Computed values

## D022 Al3Ta
r²SCAN results
near-Fermi-level density of states (DOS, window half-width ≈ 0.2 eV): 0.134 states/eV per atom
arithmetic mean of the Voigt and Reuss shear moduli: 115.9 GPa
polycrystalline Young's modulus (Hill): 274.1 GPa
C11: 271.6 GPa
C12: 103.1 GPa
C13: 60.36 GPa

## cubic Ca3Pb (space group Pm-3m), +1.6% uniaxial strain along [001]
LDA results
remark: doubtful
near-Fermi-level density of states (DOS, window half-width ≈ 0.2 eV): 0.307 states/eV per atom

## monoclinic Bi2I3P3Sb2 (space group Cm), +0.5% biaxial strain in the (001) plane
PBE+D3(BJ) results
near-Fermi-level density of states (DOS, window half-width ≈ 0.2 eV): 0.338 states/eV per atom
strain energy per atom: 0.274 meV per atom
average of the two in-plane principal stresses (tension taken as positive): 0.229 GPa

## HfTi3Si4 (space group Pm)
GGA-PBE results
near-Fermi-level density of states (DOS, window half-width ≈ 0.2 eV): 0.300 states/eV per atom

## orthorhombic Cl2Cu2P2Sn (space group Fmm2), on the lattice of Cu2GeP2Cl2
GGA-PBE results
near-Fermi-level density of states (DOS, window half-width ≈ 0.2 eV): 0.348 states/eV per atom

## rhombohedral ordered Ta0.25Nb0.75P (space group R-3m)
GGA-PBEsol results
near-Fermi-level density of states (DOS, window half-width ≈ 0.2 eV): 0.713 states/eV per atom
arithmetic mean of the Voigt and Reuss shear moduli: 87.28 GPa
polycrystalline Young's modulus (Hill): 226.7 GPa
C11: 299.7 GPa
C12: 105.2 GPa
C13: 156.5 GPa

## orthorhombic Bi2Sc3Ta3 (space group Amm2), at 2 GPa
GGA-PBE results
near-Fermi-level density of states (DOS, window half-width ≈ 0.2 eV): 0.978 states/eV per atom

## trigonal C3Nb2W (space group P-3m1), +2% biaxial strain in the (0001) plane
r²SCAN results
near-Fermi-level density of states (DOS, window half-width ≈ 0.2 eV): 0.402 states/eV per atom

## NiIn2O4 (space group I4/mmm)
r²SCAN+rVV10 results
near-Fermi-level density of states (DOS, window half-width ≈ 0.2 eV): 0.100 states/eV per atom
spin polarisation near the Fermi level: 27.39 %
max. atomic spin moment ms: 1.449 μ_B

## trigonal CrNiSe2 (space group P-3m1), at 7.5 GPa
r²SCAN results
near-Fermi-level density of states (DOS, window half-width ≈ 0.2 eV): 0.302 states/eV per atom
average Fermi velocity: 3.601 10⁵ m/s
spin polarisation near the Fermi level: 98.30 %
max. atomic spin moment ms: 3.049 μ_B

## tetragonal N4Ta3V3 (space group P4mm)
vdW-DF results
near-Fermi-level density of states (DOS, window half-width ≈ 0.2 eV): 0.455 states/eV per atom

## CaYAl8 (space group Cmmm), +2.4% uniaxial strain along [010], other dimensions held
PW91 results
near-Fermi-level density of states (DOS, window half-width ≈ 0.2 eV): 0.517 states/eV per atom

## orthorhombic ordered HgTe0.5S0.5 (space group Fmmm)
r²SCAN results
near-Fermi-level density of states (DOS, window half-width ≈ 0.2 eV): 0.457 states/eV per atom

## monoclinic Fe5Ge2MnSn2 (space group Cm), +2% uniaxial strain along [100]
GGA-PBE results
near-Fermi-level density of states (DOS, window half-width ≈ 0.2 eV): 0.538 states/eV per atom
spin polarisation near the Fermi level: -3.17 %
max. atomic spin moment ms: 2.153 μ_B
strain energy per atom: 3.731 meV per atom
uniaxial tensile stress (negative in compression): 3.810 GPa

## monoclinic ordered ZnGeSe1.5Te1.5 (space group Cm), on the lattice of Zn2Si2Se3Te3
LDA results
remark: doubtful: this method may have relaxed the cell to another structure than the given one
near-Fermi-level density of states (DOS, window half-width ≈ 0.2 eV): 0.611 states/eV per atom

## orthorhombic Al6TaTi2 (space group C222), at 20 GPa
LAK results
remark: doubtful: the average over energy may be far from the value at the Fermi level itself, and can even change the other way
near-Fermi-level density of states (DOS, window half-width ≈ 0.2 eV): 0.904 states/eV per atom

## Hf3VWC5 (space group R3m)
GGA-PBEsol results
near-Fermi-level density of states (DOS, window half-width ≈ 0.2 eV): 0.328 states/eV per atom

## orthorhombic ordered Ta0.5Nb0.5N (space group Pmm2), +1.5% shear strain between [100] and [001]
r²SCAN results
near-Fermi-level density of states (DOS, window half-width ≈ 0.2 eV): 0.044 states/eV per atom

## tetragonal MoSiY (space group P4/nmm), on the lattice of YMnSi
RPBE results
near-Fermi-level density of states (DOS, window half-width ≈ 0.2 eV): 0.947 states/eV per atom

## rhombohedral Ag2O2Pt (space group R-3m), on the lattice of Ag2NiO2
RPBE results
near-Fermi-level density of states (DOS, window half-width ≈ 0.2 eV): 0.374 states/eV per atom

## Se4TaW, 2D sheet, +2% uniaxial strain in its plane, at right angles to a shortest lattice vector
GGA-PBE results
near-Fermi-level density of states (DOS, window half-width ≈ 0.2 eV): 0.525 states/eV per atom
strain energy per atom: 3.616 meV per atom
σ2D (uniaxial, tensile positive): 1.795 N/m

## rhombohedral CGeSn2 (space group R3m), -1% uniaxial strain along [1-100]
optB88-vdW results
near-Fermi-level density of states (DOS, window half-width ≈ 0.2 eV): 0.196 states/eV per atom
average Fermi velocity: 4.424 10⁵ m/s

## Ti2W3Cu (space group C2), at 3 GPa
LDA results
near-Fermi-level density of states (DOS, window half-width ≈ 0.2 eV): 1.013 states/eV per atom

## cubic CdPt3 (space group Pm-3m)
GGA-PBE results
near-Fermi-level density of states (DOS, window half-width ≈ 0.2 eV): 1.023 states/eV per atom
average Fermi velocity: 3.846 10⁵ m/s

## rock-salt TiN (space group Fm-3m)
GGA-PBEsol results
near-Fermi-level density of states (DOS, window half-width ≈ 0.2 eV): 0.404 states/eV per atom
average Fermi velocity: 7.320 10⁵ m/s
arithmetic mean of the Voigt and Reuss shear moduli: 201.0 GPa
polycrystalline Young's modulus (Hill): 493.1 GPa
C11: 641.8 GPa
C12: 130.5 GPa
experiment: shear modulus = 176.2 GPa, Young's modulus = 450 GPa (298 K), C11 = 631 GPa (cubic), C12 = 165 GPa (cubic)

## monoclinic CuOSSr (space group Pm), -3% uniaxial strain along [100]
PBE+U results
near-Fermi-level density of states (DOS, window half-width ≈ 0.2 eV): 0.351 states/eV per atom

## trigonal MoN2Ti (space group P-3m1), +1.5% biaxial strain in the (0001) plane, other dimensions held
AM05 results
remark: doubtful
near-Fermi-level density of states (DOS, window half-width ≈ 0.2 eV): 0.318 states/eV per atom

## GaS (space group P63/mmc), started as wurtzite
MS2 results
near-Fermi-level density of states (DOS, window half-width ≈ 0.2 eV): 0.346 states/eV per atom
average Fermi velocity: 6.797 10⁵ m/s

## hexagonal Br2NbP2Sb (space group P-6m2)
r²SCAN+rVV10 results
near-Fermi-level density of states (DOS, window half-width ≈ 0.2 eV): 0.571 states/eV per atom

## tetragonal Cu (space group I4/mmm)
PBE+D3(BJ) results
near-Fermi-level density of states (DOS, window half-width ≈ 0.2 eV): 0.305 states/eV per atom

## orthorhombic FeMnPt2 (space group Pmmm)
rSCAN results
remark: not the ground state
near-Fermi-level density of states (DOS, window half-width ≈ 0.2 eV): 0.466 states/eV per atom
average Fermi velocity: 5.626 10⁵ m/s
spin polarisation near the Fermi level: -50.73 %
max. atomic spin moment ms: 4.102 μ_B

## ScTaPtZn (space group P4mm)
LAK results
near-Fermi-level density of states (DOS, window half-width ≈ 0.2 eV): 0.617 states/eV per atom
average Fermi velocity: 4.208 10⁵ m/s